formula	system	method	remark	relative contribution of the named vibration to the band [%]
a-SiO2 with 4.1 surface OH sites per nm²	band of the bend of CH bonded to two C (the 3rd highest in wavenumber of 6 such; 2 modes per cell) at the reacting site after the step O-H* + SiPh(OMe)3 → O-SiPh(OMe)2* + MeOH, A_cell = 1.5 nm²	r2SCAN+rVV10	one small patch, and a learned potential made the glass; the product may have lower forms	79
Si(100)-(2×1), with one NH2 and one H on each dimer, and every NH2 on the same side of the row	band of the antisymmetric Hf-Cl stretch of Cl bonded to Hf (mixed with the motion of the slab's own bonds; one mode per cell) at the reacting site after the step N-H* + HfCl4 → N-HfCl3* + HCl, 1.2 nm² cell	r2SCAN+rVV10	the product may have lower forms; less sure, as it couples to atoms that were held	61